DFT results

At the r²SCAN+rVV10 level, C2/m Ga4GeO8(001) on a F-43m ScNiSb(110) substrate shows a work of separation (WoS) of 2.32 J/m^2, a smallest cross-interface atomic separation of 1.94 angstrom and an interface dipole barrier of 1.45 eV. At the r²SCAN+rVV10 level, P63mc ZnO(11-20) on a Fm-3m Ba2MgWO6(111) substrate shows a work of separation (WoS) of 1.38 J/m^2, a smallest cross-interface atomic separation of 2.04 angstrom and an interface dipole barrier of 3.11 eV. According to r²SCAN+rVV10, I-42d AgInS2(110) on a Pnma GeS(100) substrate has a work of separation (WoS) of 0.34 J/m^2, a smallest cross-interface atomic separation of 2.73 angstrom and an interface dipole barrier of 0.57 eV. According to r²SCAN+rVV10, P-4m2 AlInP2(112) [zincblende (110)] on an I-42d CuInS2(110) substrate, fit 2 has an interfacial separation energy per unit area of 1.66 J/m^2, a min. cross-interface atomic distance of 2.24 angstrom and an interface dipole potential step of -0.10 eV. At the r²SCAN+rVV10 level, Ni(111) on LiGaO2(010) (β-NaFeO2 structure) (remark: this method failed a lab check: a work of adhesion's change between two substrates) shows an interfacial cleavage energy of 1.60 J/m^2, an adhesion work (no more than twice the surface energy of the metal) of 1.60 J/m^2 and a Young contact angle θY of 111 °. At the r²SCAN+rVV10 level, Fm-3m ZrB12(111) on a P63/mmc MoSe2(0001) substrate (remark: this method failed a lab check: work of separation) shows a work of separation (WoS) of 0.40 J/m^2. According to r²SCAN+rVV10, Pnma LaYO3(110) on an I-42d MgSiAs2(100) substrate has a work of separation (WoS) of 2.17 J/m^2, a smallest cross-interface atomic separation of 1.66 angstrom and an interface dipole barrier of -2.78 eV. At the r²SCAN+rVV10 level, Pnma MoO3(100) on R-3m Bi2Te3(0001) shows a work of separation (WoS) of 0.26 J/m^2, a smallest cross-interface atomic separation of 3.28 angstrom and an interface dipole barrier of 1.63 eV. According to r²SCAN+rVV10, Cmcm HfGe2(010) on Pmc21 AlGaN2(100) [wurtzite (11-20)] (remark: this method failed a lab check: work of separation) has a work of separation (WoS) of 2.65 J/m^2. According to r²SCAN+rVV10, R-3m B13C2(01-12) on Pmc21 AlInN2(100) [wurtzite (11-20)] (remark: this method failed a lab check: work of separation) has a work of separation (WoS) of 3.98 J/m^2. At the r²SCAN+rVV10 level, F-43m CdSe(110) on a F-43m ScNiSb(110) substrate shows a work of separation (WoS) of 1.67 J/m^2, a smallest cross-interface atomic separation of 2.46 angstrom and an interface dipole barrier of 0.36 eV. According to r²SCAN+rVV10, P6/mmm TaB2(10-11) on a Fm-3m MgO(100) substrate (remark: this method failed a lab check: work of separation) has a work of separation (WoS) of 0.96 J/m^2.